Computed values

Within transition-state theory on r2SCAN+rVV10, tetrakis(dimethylamido)titanium adsorbed on model Ru native oxide: disordered RuO2 overlayer on Ru(0001), 3.8 OH per nm² (surface cell area 1.57 nm²) (remark: not checked against measurements; includes a change of the surface's moments; includes a rearrangement of the surface; one patch of a glass that a learned potential made) is found to have an Arrhenius E_des for intact molecular desorption at 250 °C of 3.28 eV, a log10 of the attempt frequency for molecular desorption in s⁻¹ at 250 °C of 23.4, a log10[k_des,mol (s⁻¹)] at 150 °C of -15.7, a log10[k_des,mol (s⁻¹)] at 250 °C of -8.2, a log10[k_des,mol (s⁻¹)] at 350 °C of -3.1 and a log10[k_des,mol (s⁻¹)] at 450 °C of 0.5.

Within transition-state theory on ωB97M-V//r2SCAN+rVV10, H2 adsorbed on hydroxylated monoclinic ZrO2(-111), with 4.5 bridging OH per nm², carrying the product of Mo(PhEt)2 → Mo(PhEt)* + PhEt (surface cell area 1.33 nm²) (remark: not checked against measurements; the precursor's own reaction is doubtful) is found to have an Arrhenius E_des for intact molecular desorption at 250 °C of 0.10 eV, a log10[k_des,mol (s⁻¹)] at 150 °C of 12.6, a log10[k_des,mol (s⁻¹)] at 250 °C of 12.9, a log10[k_des,mol (s⁻¹)] at 350 °C of 13.0 and a log10[k_des,mol (s⁻¹)] at 450 °C of 13.1.

Within transition-state theory on HSE06-D3(BJ)//r2SCAN+rVV10, MoO2Cl2 adsorbed on a full inhibitor layer of (dimethylamino)trimethylsilane (bound by SiMe3(NMe2) + H* → SiC3H9* + C2H7N; 3.3 per nm²), less one molecule per cell, on Si0.5Ge0.5(100) with Si-OH and Ge-H on every dimer, zigzagging between the two sides of the row (surface cell area 1.22 nm²) (remark: not checked against measurements; one random arrangement of the alloy; with estimated vibrations) is found to have an Arrhenius E_des for intact molecular desorption at 400 °C of 0.93 eV, a log10[k_des,mol (s⁻¹)] at 250 °C of 8.9, a log10[k_des,mol (s⁻¹)] at 400 °C of 10.9 and a log10[k_des,mol (s⁻¹)] at 550 °C of 12.2.

Bis(ethylcyclopentadienyl)ruthenium adsorbed on a full inhibitor layer of aniline (bound by aniline → C6H6N* + H*; 1.4 per nm²) on dehydrated a-SiO2 (1.4 free OH nm⁻², strained and exposed Si) (surface cell area 1.45 nm²) was studied in transition-state theory on r2SCAN+rVV10 (remark: not checked against measurements; one patch of a glass that a learned potential made; the slab has a lower form; with estimated vibrations), where its Arrhenius E_des for intact molecular desorption at 250 °C equals 0.85 eV, its log10 of the attempt frequency for molecular desorption in s⁻¹ at 250 °C equals 18.2, its log10[k_des,mol (s⁻¹)] at 150 °C equals 8.1, its log10[k_des,mol (s⁻¹)] at 250 °C equals 10.0 and its log10[k_des,mol (s⁻¹)] at 350 °C equals 11.3.

Within transition-state theory on r2SCAN+rVV10, MoCl5 adsorbed on a full inhibitor layer of (dimethylamino)trimethylsilane (bound by SiMe3(NMe2) + F* → C2H6N* + SiC3H9F; 2.5 per nm²) on a-HfO2 with 6.7 F/nm² (surface cell area 1.19 nm²) (remark: not checked against measurements; one patch of a glass that a learned potential made; the slab has a lower form; with estimated vibrations) is found to have an Arrhenius E_des for intact molecular desorption at 400 °C of 0.81 eV, a log10 of the attempt frequency for molecular desorption in s⁻¹ at 400 °C of 16.5, a log10[k_des,mol (s⁻¹)] at 250 °C of 8.7, a log10[k_des,mol (s⁻¹)] at 400 °C of 10.5 and a log10[k_des,mol (s⁻¹)] at 550 °C of 11.6.

Within transition-state theory on rev-vdW-DF2//r2SCAN+rVV10, MoO2Cl2 adsorbed on a full inhibitor layer of pyridine (bound by pyridine → C5H4N* + ½ H2; 4.6 per nm²) on clean Mo(110) (surface cell area 1.54 nm²) (remark: not checked against measurements; it binds more strongly between the inhibitors; the adsorbed precursor is ionized, so this holds only at about one per cell; with estimated vibrations) is found to have an Arrhenius E_des for intact molecular desorption at 400 °C of 0.89 eV, a log10[k_des,mol (s⁻¹)] at 250 °C of 7.8, a log10[k_des,mol (s⁻¹)] at 400 °C of 9.8 and a log10[k_des,mol (s⁻¹)] at 550 °C of 11.0.

Within transition-state theory on rev-vdW-DF2//r2SCAN+rVV10, tricarbonyl(trimethylenemethane)ruthenium adsorbed on a full inhibitor layer of aniline (bound by aniline → aniline*; 1.3 per nm²), less one molecule per cell, on clean Ir(111) (surface cell area 1.59 nm²) (remark: not checked against measurements; with estimated vibrations) is found to have an Arrhenius E_des for intact molecular desorption at 250 °C of 2.86 eV, a log10[k_des,mol (s⁻¹)] at 150 °C of -15.2, a log10[k_des,mol (s⁻¹)] at 250 °C of -8.7 and a log10[k_des,mol (s⁻¹)] at 350 °C of -4.3.

Within transition-state theory on rev-vdW-DF2//r2SCAN+rVV10, tricarbonyl(trimethylenemethane)ruthenium adsorbed on a full inhibitor layer of 3-hexyne (bound by hexyne + H* → C6H11*; 2.7 per nm²), less one molecule per cell, on amorphous WO3 with an OH density of 4.1 nm⁻², as a model of native W oxide (surface cell area 1.46 nm²) (remark: not checked against measurements; one patch of a glass that a learned potential made; with estimated vibrations) is found to have an Arrhenius E_des for intact molecular desorption at 250 °C of 0.48 eV, a log10[k_des,mol (s⁻¹)] at 150 °C of 11.8 and a log10[k_des,mol (s⁻¹)] at 250 °C of 13.0.

H2O adsorbed on a full inhibitor layer of 3-hexyne (bound by hexyne + H* → C6H11*; 2.7 per nm²) on amorphous MoO3 with 4.1 × 10¹⁴ OH/cm² (model of Mo native oxide) (surface cell area 1.46 nm²) was studied in transition-state theory on r2SCAN+rVV10 (remark: this method missed its lab check on layers' densities and losses; one patch of a glass that a learned potential made), where its Arrhenius E_des for intact molecular desorption at 250 °C equals 0.86 eV, its log10 of the attempt frequency for molecular desorption in s⁻¹ at 250 °C equals 16.5, its log10[k_des,mol (s⁻¹)] at 150 °C equals 6.3, its log10[k_des,mol (s⁻¹)] at 250 °C equals 8.3, its log10[k_des,mol (s⁻¹)] at 350 °C equals 9.6 and its log10[k_des,mol (s⁻¹)] at 450 °C equals 10.5.

HfCl4 adsorbed on a full inhibitor layer of acetic acid (bound by AcOH → C2H3O2* + ½ H2; 5.2 per nm²), less one molecule per cell, on bare TaN(100) (cubic, distorted) (surface cell area 1.54 nm²) was studied in transition-state theory on optB88-vdW//r2SCAN+rVV10 (remark: not checked against measurements; its electronic state is in doubt; the ideal slab's distortion is peculiar to this cell; with estimated vibrations), where its Arrhenius E_des for intact molecular desorption at 250 °C equals 2.77 eV, its log10[k_des,mol (s⁻¹)] at 150 °C equals -15.0, its log10[k_des,mol (s⁻¹)] at 250 °C equals -8.7 and its log10[k_des,mol (s⁻¹)] at 350 °C equals -4.4.

Within transition-state theory on r2SCAN+rVV10, MoO2Cl2 adsorbed on a full inhibitor layer of aniline (bound by aniline + OH* → C6H6N* + H2O; 3.6 per nm²) on wurtzite CoO(0001) with 5.7 bridging OH per nm² (a model of cobalt's native oxide) (1.40 nm² cell) (remark: not checked against measurements; with estimated vibrations) is found to have an Arrhenius E_des for intact molecular desorption at 400 °C of 1.92 eV, a log10 of the attempt frequency for molecular desorption in s⁻¹ at 400 °C of 17.9, a log10[k_des,mol (s⁻¹)] at 250 °C of -0.6, a log10[k_des,mol (s⁻¹)] at 400 °C of 3.5 and a log10[k_des,mol (s⁻¹)] at 550 °C of 6.1.

Within transition-state theory on rev-vdW-DF2//r2SCAN+rVV10, H2O adsorbed on a full inhibitor layer of trimethoxy(propyl)silane (bound by Si(nPr)(OMe)3 → SiC5H13O2* + CH3O*; 1.7 per nm²) on TiN (100), bare (surface cell area 1.78 nm²) (remark: r2SCAN+rVV10 missed its lab check on layers' densities and losses) is found to have an Arrhenius E_des for intact molecular desorption at 250 °C of 0.47 eV, a log10[k_des,mol (s⁻¹)] at 150 °C of 11.1, a log10[k_des,mol (s⁻¹)] at 250 °C of 12.2 and a log10[k_des,mol (s⁻¹)] at 350 °C of 12.9.

Tricarbonyl(trimethylenemethane)ruthenium adsorbed on a full inhibitor layer of (dimethylamino)trimethylsilane (bound by SiMe3(NMe2) → SiMe3(NMe2)*; 0.9 per nm²) on a-Al2O3 with 7.2 F/nm² (surface cell area 1.11 nm²) was studied in transition-state theory on ωB97M-V//r2SCAN+rVV10 (remark: not checked against measurements; one patch of a glass that a learned potential made; the slab has a lower form; with estimated vibrations), where its Arrhenius E_des for intact molecular desorption at 250 °C equals 0.83 eV, its log10[k_des,mol (s⁻¹)] at 150 °C equals 7.6, its log10[k_des,mol (s⁻¹)] at 250 °C equals 9.5 and its log10[k_des,mol (s⁻¹)] at 350 °C equals 10.8.

TiCl4 adsorbed on a full inhibitor layer of acetylacetone (enol) (bound by Hacac + OH* → C5H7O2* + H2O; 2.0 per nm²), less one molecule per cell, on amorphous TiO2 with 4.1 OH per nm² (1.46 nm² cell) was studied in transition-state theory on r2SCAN+rVV10 (remark: not checked against measurements; a better pose may have been missed; one patch of a glass that a learned potential made; with estimated vibrations), where its Arrhenius E_des for intact molecular desorption at 250 °C equals 0.96 eV, its log10 of the attempt frequency for molecular desorption in s⁻¹ at 250 °C equals 17.3, its log10[k_des,mol (s⁻¹)] at 150 °C equals 5.8, its log10[k_des,mol (s⁻¹)] at 250 °C equals 8.0 and its log10[k_des,mol (s⁻¹)] at 350 °C equals 9.5.

Within transition-state theory on optB88-vdW//r2SCAN+rVV10, dichlorobis(cyclopentadienyl)hafnium adsorbed on a full inhibitor layer of aniline (bound by aniline → C6H6N* + ½ H2; 2.7 per nm²), less one molecule per cell, on clean W(110) (surface cell area 1.48 nm²) (remark: not checked against measurements; with estimated vibrations) is found to have an Arrhenius E_des for intact molecular desorption at 250 °C of 1.18 eV, a log10[k_des,mol (s⁻¹)] at 150 °C of 4.6, a log10[k_des,mol (s⁻¹)] at 250 °C of 7.4 and a log10[k_des,mol (s⁻¹)] at 350 °C of 9.2.

MoF6 adsorbed on OH-terminated hexagonal La2O3(0001) at a coverage of 10.0 OH nm⁻² (surface cell area 1.20 nm²) was studied in transition-state theory on optB88-vdW//r2SCAN+rVV10 (remark: not checked against measurements; includes a surface proton's move; the slab has a lower form; the surface has many forms, and lower ones may exist), where its Arrhenius E_des for intact molecular desorption at 250 °C equals 3.17 eV, its log10[k_des,mol (s⁻¹)] at 150 °C equals -19.0, its log10[k_des,mol (s⁻¹)] at 250 °C equals -11.7, its log10[k_des,mol (s⁻¹)] at 350 °C equals -6.8 and its log10[k_des,mol (s⁻¹)] at 450 °C equals -3.3.

Within transition-state theory on r2SCAN+rVV10, MoCl5 adsorbed on a full inhibitor layer of aniline (bound by aniline → C6H6N* + H*; 3.6 per nm²) on bare CoSi2(111) with the surface stacking sequence Si/Co/Si (surface cell area 1.10 nm²) (remark: not checked against measurements; the adsorbed precursor is ionized, so this holds only at about one per cell; with estimated vibrations) is found to have an Arrhenius E_des for intact molecular desorption at 400 °C of 1.02 eV, a log10 of the attempt frequency for molecular desorption in s⁻¹ at 400 °C of 16.8, a log10[k_des,mol (s⁻¹)] at 250 °C of 7.0, a log10[k_des,mol (s⁻¹)] at 400 °C of 9.2 and a log10[k_des,mol (s⁻¹)] at 550 °C of 10.6.

H2O adsorbed on a full inhibitor layer of chlorotrimethylsilane (bound by SiMe3Cl → SiC3H8Cl* + ½ H2; 2.5 per nm²) on clean Ru(0001) (surface cell area 1.57 nm²) was studied in transition-state theory on r2SCAN+rVV10 (remark: this method missed its lab check on layers' densities and losses; includes a rearrangement of the surface; some of the layer's molecules broke further as it was packed), where its Arrhenius E_des for intact molecular desorption at 250 °C equals 0.49 eV, its log10 of the attempt frequency for molecular desorption in s⁻¹ at 250 °C equals 16.3, its log10[k_des,mol (s⁻¹)] at 150 °C equals 10.4, its log10[k_des,mol (s⁻¹)] at 250 °C equals 11.5, its log10[k_des,mol (s⁻¹)] at 350 °C equals 12.3 and its log10[k_des,mol (s⁻¹)] at 450 °C equals 12.8.

Within transition-state theory on HSE06-D3(BJ)//r2SCAN+rVV10, H2 adsorbed on Cu2O(100) with 5.6 bridging OH per nm² (a model of copper's native oxide), carrying the product of O-H* + Ru(acac)2(CO)2 → O-Ru(acac)(CO)2* + Hacac (surface cell area 1.43 nm²) (remark: not checked against measurements; the precursor's own reaction is doubtful; the reference surface relaxed to a lower form) is found to have an Arrhenius E_des for intact molecular desorption at 250 °C of 0.85 eV, a log10[k_des,mol (s⁻¹)] at 150 °C of 5.3, a log10[k_des,mol (s⁻¹)] at 250 °C of 7.3, a log10[k_des,mol (s⁻¹)] at 350 °C of 8.6 and a log10[k_des,mol (s⁻¹)] at 450 °C of 9.5.

Within transition-state theory on r2SCAN+rVV10, tricarbonyl(trimethylenemethane)ruthenium adsorbed on a full inhibitor layer of (dimethylamino)trimethylsilane (bound by SiMe3(NMe2) → SiC4H12N* + CH3*; 1.1 per nm²) on bare WC(0001), ending in W (0.88 nm² cell) (remark: not checked against measurements; with estimated vibrations) is found to have an Arrhenius E_des for intact molecular desorption at 250 °C of 3.75 eV, a log10 of the attempt frequency for molecular desorption in s⁻¹ at 250 °C of 20.2, a log10[k_des,mol (s⁻¹)] at 150 °C of -24.5, a log10[k_des,mol (s⁻¹)] at 250 °C of -15.9 and a log10[k_des,mol (s⁻¹)] at 350 °C of -10.1.

Tetrakis(ethylmethylamido)hafnium adsorbed on TiC (100), bare (surface cell area 1.21 nm²) was studied in transition-state theory on r2SCAN+rVV10 (remark: not checked against measurements; crowded by its periodic images), where its Arrhenius E_des for intact molecular desorption at 250 °C equals 2.32 eV, its log10 of the attempt frequency for molecular desorption in s⁻¹ at 250 °C equals 24.5, its log10[k_des,mol (s⁻¹)] at 150 °C equals -3.1, its log10[k_des,mol (s⁻¹)] at 250 °C equals 2.2, its log10[k_des,mol (s⁻¹)] at 350 °C equals 5.8 and its log10[k_des,mol (s⁻¹)] at 450 °C equals 8.3.

Within transition-state theory on r2SCAN+rVV10, (dimethylamino)trimethylsilane adsorbed on bare Rh(111) (0.99 nm² cell) (remark: r2SCAN+rVV10's magnetism here may be an artefact) is found to have an Arrhenius E_des for intact molecular desorption at 250 °C of 1.49 eV, a log10 of the attempt frequency for molecular desorption in s⁻¹ at 250 °C of 18.8, a log10[k_des,mol (s⁻¹)] at 150 °C of 1.1, a log10[k_des,mol (s⁻¹)] at 250 °C of 4.5, a log10[k_des,mol (s⁻¹)] at 350 °C of 6.8 and a log10[k_des,mol (s⁻¹)] at 450 °C of 8.4.

Within transition-state theory on optB88-vdW//r2SCAN+rVV10, H2O adsorbed on a full inhibitor layer of butanal (bound by butanal → C4H7O* + H*; 3.8 per nm²) on bare TiSi2(001) in the C54 phase (surface cell area 1.57 nm²) (remark: r2SCAN+rVV10 missed its lab check on layers' densities and losses; the slab has a lower form) is found to have an Arrhenius E_des for intact molecular desorption at 250 °C of 0.42 eV, a log10[k_des,mol (s⁻¹)] at 150 °C of 9.4, a log10[k_des,mol (s⁻¹)] at 250 °C of 10.3, a log10[k_des,mol (s⁻¹)] at 350 °C of 11.0 and a log10[k_des,mol (s⁻¹)] at 450 °C of 11.4.

HfCl4 adsorbed on a full inhibitor layer of butylphosphonic acid (bound by BuPO3H2 → PC4H10O3* + ½ H2; 4.8 per nm²) on clean Pt(111) (surface cell area 1.67 nm²) was studied in transition-state theory on optB88-vdW//r2SCAN+rVV10 (remark: not checked against measurements; with estimated vibrations), where its Arrhenius E_des for intact molecular desorption at 250 °C equals 0.88 eV, its log10[k_des,mol (s⁻¹)] at 150 °C equals 6.6, its log10[k_des,mol (s⁻¹)] at 250 °C equals 8.7 and its log10[k_des,mol (s⁻¹)] at 350 °C equals 10.0.